rutile O2Sn in P42/mnm, point defect Fe_Sn, charge state -1, 5 unpaired electrons, free-carrier scattering neglected, defect concentration 1 × 10²⁰ cm⁻³, T = 300 K, RTA by HSE06 (partly with r2SCAN force constants) + T-matrix and Boltzmann transport (remark: the same calculation in r2SCAN missed its lab check on dopants that give free carriers; the defect's scattering is probably a little low; leaves out scattering by the defect's spin or reorientation) => phonon frequency (below which 50% of the heat is carried) 2.9 THz, phonon mean free path (below which 50% of the heat is carried) 81 nm
AlN, layered hexagonal, buckling suppressed by constraint, cation-site dopants Mg (8.33%) and Zr (8.33%), εxx = εyy = -2% referred to the wurtzite phase's (0001) plane, one SQS realization, Al40Mg4Zr4N48 by HSE06 on r2SCAN+rVV10 geometries (remark: this method missed its lab check) => computed band gap (counting any defect levels) 2.82 eV
(001)-oriented anatase TiO2 after surface hydroxylation (4.7 × 10¹⁴ terminal OH groups/cm²), N atom (in C5H9N2, which has no bond to the surface; bonded to 3 C; one of 2 alike) of reacted 1,3-dimethylimidazol-2-ylidene (turned into C5H9N2 (with H from the slab, with no bond to the surface)), adsorbate coverage of 0.78 per nm² by r2SCAN ΔSCF on r2SCAN+rVV10 geometries (remark: not checked against measurements; the real surface's full reconstruction is left out; other products may be lower) => core-level N 1s binding-energy shift (relative to N bonded to 3 C in gaseous IMe) 2.06 eV, initial-state part of the N 1s shift (relative to N bonded to 3 C in gaseous IMe) 3.06 eV, final-state (screening) part of the N 1s shift (relative to N bonded to 3 C in gaseous IMe) -1.00 eV
otherwise clean InAs(001)-β2(2×4), reaction H* → H(g) (desorption of a radical) at a surface In atom at the trench's edge, a neighbouring As bears nothing, 2.96 nm² cell by rev-vdW-DF2//r2SCAN+rVV10 (remark: not checked against measurements) => desorption energy 1.58 eV
reaction Ru(cymene)(tmm)* → Ru(CH2C(CH)CH2)(cymene)* + H* on Ru(0001) precovered with 7.5 NH per nm², 1.59 nm² cell, cymene: p-cymene, tmm: trimethylenemethane by RPBE//rev-vdW-DF2 (remark: the layer has a lower arrangement that the search missed; any barrier to entering the layer is left out) => energy of the transition state relative to the gas-phase reactant 2.03 eV
Si in Fd-3m, interstitial H in the core of the full 60° dislocation, Burgers vector 1/2⟨110⟩, line along ⟨110⟩, glide plane (111), core structure: glide set, with a 5/7 ring and its core atoms paired along the line, one defect per 15.4 Å of line by HSE06 on r2SCAN geometries (remark: the same calculation in r2SCAN missed its lab check) => binding energy to the dislocation (positive if they attract, Fermi level at mid-gap, charge 0 at the core and +1 in the bulk) 0.73 eV, binding energy to the dislocation (positive if they attract, charge +1) 0.61 eV
gaseous InCl2(OPh), name: dichloro(phenoxo)indium by G0W0@ωB97X-D3(BJ)//ωB97X-D3(BJ) (remark: not checked against measurements) => binding energy of occupied level 8 (counted from the highest, with levels of like energy grouped) 14.0 eV, binding energy of occupied level 9 (counted from the highest, with levels of like energy grouped) 14.5 eV, binding energy of occupied level 10 (counted from the highest, with levels of like energy grouped) 14.6 eV, binding energy of occupied level 11 (counted from the highest, with levels of like energy grouped) 15.1 eV, binding energy of occupied level 12 (counted from the highest, with levels of like energy grouped) 15.7 eV, binding energy of occupied level 13 (counted from the highest, with levels of like energy grouped) 16.4 eV
isolated Lu⁰–Pb⁰ atom pair, lowest-energy spin-unrestricted solution found by scalar-relativistic r2SCAN => expectation value of S² (1.6 Å apart) 0.76, expectation value of S² (1.8 Å apart) 0.76, expectation value of S² (2 Å apart) 0.78, expectation value of S² (2.2 Å apart) 0.81, expectation value of S² (2.4 Å apart) 0.82, expectation value of S² (2.6 Å apart) 3.83
gas-phase conversion of SiBr4 to SiBr3SCH3 via protonolysis by CH3SH with release of HBr by ωB97X-D3(BJ) => Si-Br distance (reacting bond in the first reactant) 2.18 Å, Si-Br Mayer bond order (reacting bond in the first reactant) 1.26, Hirshfeld charge on the Si in the first reactant 0.25 e, H-S distance (reacting bond in the second reactant) 1.34 Å, H-S Mayer bond order (reacting bond in the second reactant) 0.98
wurtzite OZn in P63mc, F_O-Ag_Zn, charge +1, spin 1/2, about Cs symmetry, nucleus: O with 3 Zn at 1.94 to 1.99 Å and 1 Ag at 2.05 Å, 2.05 Å from the atom with the most spin, mean of 2 alike by HSE06 => principal ¹⁷O hyperfine value (smallest in size) 3.84 MHz, principal ¹⁷O hyperfine value (middle in size) 4.20 MHz, principal ¹⁷O hyperfine value (largest in size) -65.9 MHz, core-polarization part of the isotropic ¹⁷O hyperfine coupling 19.8 MHz
a-InGaZnO (In:Ga:Zn = 1:1:2), O atom (bonded to 1 In, 1 Ga and 1 Zn; 3.92 Å from the defect) at an O vacancy holding one H (charge +1; as H on metal; the missing O was bonded to 1 In and 2 Zn; nearest metals Zn at 1.9 Å, Zn at 1.9 Å, In at 2.8 Å, Ga at 3.2 Å and Ga at 3.4 Å) by HSE06 on r2SCAN geometries (remark: such values missed their lab check; a learned potential made the glass) => quadrupole coupling C_Q of ¹⁷O 5.57 MHz
Sb-doped α-Ga2O3 (space group R-3c), 1.56% Sb on the Ga sublattice, 6.5×10²⁰ cm⁻³, without spin-orbit coupling, periodic arrangement of neutral dopant atoms, undoped bulk r2SCAN cell dimensions by LAK on r2SCAN geometries (remark: not checked against measurements) => computed mean energy of the Sb s level in the gap (above the valence band edge) 2.69 eV, computed bottom of the Sb s level in the gap (above the valence band edge) 2.61 eV, computed top of the Sb s level in the gap (above the valence band edge) 2.70 eV, filling of the Sb s level in the gap 100 %, share on Sb of the Sb s level in the gap 36 %
wurtzite AlN, point defect Os_Al, spin state with total moment 1 μB for defect charge +2 and 0 μB for defect charge +1 by HSE06 (remark: the carrier changes its orbital on the way; from an extrapolated curve; such barriers missed their lab check, and real ones can be far lower) => classical capture barrier from the configuration-coordinate curves (hole capture at charge +1) 0.19 eV
amorphous SiO2 with 4.1 OH per nm², reaction O-H* + O-SnMe(NMe2)2* → (O)2SnMe(NMe2)* + HNMe2 (later ligand exchange; following O-H* + SnMe(NMe2)3 → O-SnMe(NMe2)2* + HNMe2; the grafted Sn is bonded to one O of the surface), 1.45 nm² cell by transition-state theory on HSE06-D3(BJ)//r2SCAN+rVV10 (remark: r2SCAN+rVV10 missed its lab check on barriers; a higher saddle may lie on the way; one patch of a glass that a learned potential made; the products lie above the transition state) => log10 of the rate constant of crossing the barrier in s⁻¹ (100 °C) 6.1, log10 of the rate constant of crossing the barrier in s⁻¹ (200 °C) 7.3, log10 of the rate constant of crossing the barrier in s⁻¹ (300 °C) 8.1, log10 of the rate constant of crossing the barrier in s⁻¹ (400 °C) 8.7
amorphous Al2O3 on amorphous InGaZnO4, O vacancy with added 2 H (charge +2; 6.8 Å into the amorphous InGaZnO4 from the interface; nearest its centre are H at 0.5 Å, In at 1.8 Å and H at 1.9 Å) in a stack by PBEsol on HSE06 geometries (remark: atoms' shifts narrowly missed their lab check; one small model of the interface; includes a wider rearrangement of the stack; atoms move off their sites) => initial-state In 3d binding-energy shift caused by the defect (one atom 1.8 Å from the defect's centre) 0.82 eV, initial-state Zn 2p binding-energy shift caused by the defect (one atom 2.1 Å from the defect's centre) 0.90 eV, initial-state O 1s binding-energy shift caused by the defect (one atom 2.2 Å from the defect's centre) 1.44 eV, initial-state O 1s binding-energy shift caused by the defect (one atom 2.6 Å from the defect's centre) 0.77 eV, initial-state Ga 2p binding-energy shift caused by the defect (one atom 2.7 Å from the defect's centre) 0.50 eV, initial-state O 1s binding-energy shift caused by the defect (one atom 2.7 Å from the defect's centre) 0.28 eV
nitrogen vacancy near the HfO2/GaN(0001) interface, 4.1 Å into the GaN from interface 1, the Ga face, (0001), of GaN against HfO2, total charge +2, reaction: H in the N vacancy → the vacancy + H on a nearby anion by HSE06 (remark: one path at one site in one model; not checked against measurements) => forward barrier 2.35 eV, reverse barrier 1.30 eV, reaction energy (final less initial state) 1.05 eV
metal-insulator-metal stack (amorphous SiO2, Mo(110) electrodes, O excess of 1.8 atoms/nm²), Mo atom (bonded to 1 Ti at 2.59 Å, 10 Mo at 2.61 to 3.20 Å and 1 Si at 2.88 Å; bonded to the added Ti; in the electrode's outer plane) at Ti on Si's site (2.5 Å into the amorphous SiO2 from the electrode's outer plane) in a stack by LAK ΔSCF on r2SCAN geometries (remark: atoms' shifts narrowly missed their lab check; one small model of the interface; the stack has a lower, rebuilt form; includes a wider rearrangement of the stack) => core-level Mo 3d5/2 binding energy (from the Fermi level, calibrated to one measured line) 227.78 eV, core-level Mo 3d binding-energy shift (relative to the mean line inside the electrode without the defect) -0.34 eV
amorphous Ga2O3 (a-Ga2O3), Ga atom (with a share of the trapped electrons; neighbours O at 1.89, 1.90 and 1.93 Å; nearest metal Ga at 2.52 Å; 4.05 Å from the defect) at an O vacancy holding one H (charge -1; as H on metal; the missing O was bonded to 3 Ga; nearest metals Ga at 2.0 Å, Ga at 2.0 Å, Ga at 2.6 Å, Ga at 2.7 Å and Ga at 3.0 Å) by r2SCAN (remark: such values missed their lab check; a learned potential made the glass; metals trap two of the electrons) => quadrupole coupling C_Q of ⁷¹Ga -18.2 MHz, field-gradient asymmetry η 0.60
cubic O3Sc2 in Ia-3, point defect Zr_i, in the most stable geometry along its diffusion pathway by PBEsol (remark: not checked against measurements) => relaxation volume (charge +4, Fermi level at the valence band top) 16.8 Å³, relaxation volume (charge +4, Fermi level at the conduction band bottom) 20.7 Å³
Zr(cyclo[C(CH2)CHCHCHCH])(MeCp) adsorbed on Al-terminated D023-ZrAl3(110) by optB88-vdW//rev-vdW-DF2 (remark: the same calculation in rev-vdW-DF2 missed its lab check) => formation energy (against Zr(s), CH4(g) and H2(g)) 10.21 eV
cubic diamond (C), H_i-C_i, spin state with total moment 1 μB for defect charge 0 and 0 μB for defect charge -1 by DD-r2SCAN (remark: such values missed their lab check) => relaxation energy (charge 0, from the geometry of charge -1) 0.06 eV, Huang Rhys factor (charge 0, from the geometry of charge -1) 0.69, effective phonon energy (charge 0, along the 0/-1 configuration coordinate) 94 meV, relaxation energy (charge -1, from the geometry of charge 0) 0.06 eV, Huang Rhys factor (charge -1, from the geometry of charge 0) 0.68, effective phonon energy (charge -1, along the 0/-1 configuration coordinate) 93 meV
tungsten substituted for nickel at the (011) twin boundary in MnP-structured NiSi, 1.51 at/nm² of solute by r2SCAN + Landauer transport (remark: this method missed its lab check on pure metals' clean boundaries; may not be converged) => specific resistance added to the clean boundary's 0.14 fΩ m², specific resistance 1.98 fΩ m², mean electron reflection probability 52.7 %, Landauer conductance per area 0.2666 ×10¹⁵ S/m²
adsorbed COOH on a molybdenum (321) surface already covered with 1.2 ethylbenzene molecules per square nanometer, 1.67 nm² cell, PhEt: ethylbenzene by RPBE//rev-vdW-DF2 (remark: the same calculation in rev-vdW-DF2 missed its lab check on clean surfaces) => formation energy (against H2O(g), CH4(g) and H2(g)) 1.19 eV
HfO4Zr in Pc, Ti_Hf-Ga_Hf, polar orthorhombic phase, Hf and Zr in alternate (001) planes, charge 0, spin 1/2, about C1 symmetry, nucleus: Hf with 7 O at 2.10 to 2.28 Å, 3.5 Å from the atom with the most spin by r2SCAN on HSE06 geometries (remark: a lower, rearranged state exists) => net spin on the atom (in its Voronoi cell) -0.004 electrons
Al3Ru2 in I4/mmm, interstitial P diffusion, at the energy maximum along the 3D migration pathway, 2 Al and 4 Ru around P, host Al pushed off regular sites by r2SCAN (remark: rough, from a coarse k-mesh) => relaxation volume 23.1 Å³
clean (0001) surface of β-Si3N4, O atom (bonded to C and Ti, and to Si of the surface; one of 2 alike) of intact adsorbed Ti(OiPr)4, adsorbate coverage of 0.67 per nm² by r2SCAN on r2SCAN+rVV10 geometries (remark: the surface is metastable, as it has a lower form) => Bader charge of O (ground state) -1.35 e, Bader charge of O (with the core hole, counting its charge) -0.81 e, adsorbate's gain of Bader electrons with the core hole (which overstates the charge transfer) 0.19
HfO2 in Pca21, C on O's site next to a vacancy of O, charge -2, at a 4-fold site of O, C1 symmetry, local vibrational mode: the only one by RPBE at r2SCAN's lattice (remark: its lab check passed, but had no case like this; may lie within the host's longitudinal optical band) => harmonic wavenumber 835 cm-1
CH3O* → CH3* + O* on Al/Cu-terminated θ-CuAl2(101) by r2SCAN+rVV10//rev-vdW-DF2 (remark: the same calculation in rev-vdW-DF2 missed its lab check) => activation barrier from the adsorbed reactant 1.44 eV
reactant complex of the oxygen-transfer reaction Pt(CH3)2(CO) + N2O → PtO(CH3)2(CO) + N2 in the gas phase, spin multiplicity 1 by PW6B95-D3(BJ)//ωB97X-D3(BJ) (remark: not checked against measurements) => enthalpy at 298 K relative to the separated reactants -23.4 kJ/mol
gas-phase protolysis Ru(Me-amd)2(CO)2 + (CH3)3CNH2 → Ru((CH3)3CNH)(Me-amd)(CO)2 + HMe-amd, HMe-amd: N,N'-dimethylacetamidine, Me-amd: N,N'-dimethylacetamidinate by transition-state theory with Eckart tunneling on r2SCAN-D4//ωB97X-D3(BJ) (ωB97X-V for some structures) (remark: the same calculation in ωB97M-V missed its lab check on rates; in ωB97M-V at 300 °C it's limited by the products' separation, so only an upper bound; overstated, as the saddle lies below the reactants; a second search found a slower path, over a saddle) => log10 of the rate constant in cm³ molecule⁻¹ s⁻¹ (100 °C, high-pressure limit) -21.8, log10 of the rate constant in cm³ molecule⁻¹ s⁻¹ (200 °C, high-pressure limit) -18.9, log10 of the rate constant in cm³ molecule⁻¹ s⁻¹ (300 °C, high-pressure limit) -17.0, log10 of the rate constant in cm³ molecule⁻¹ s⁻¹ (400 °C, high-pressure limit) -15.6
clean GaN(10-10) surface, ordered monolayer of the carboxylic acid C8H8O2 (R-COOH → RCOO* + H*, R = benzyl, H* on a surface anion), 2.43 molecules per square nanometre, with 2 in the computational cell by BEEF-vdW on rev-vdW-DF2 geometries (remark: this kind of calculation missed its lab check; such changes were mostly too negative) => change in work function on coating (the step in the vacuum level, with no band bending) -1.17 eV
a C dangling bond (backed by three C) near the interface of SiO2 on diamond(111), 0.9 Å into the diamond from interface 2 by r2SCAN (remark: one site in one model; one charge is only metastable; the same calculation in HSE06 failed its lab check on Si and SiC) => transition level above valence band of diamond (+1/0) -0.41 eV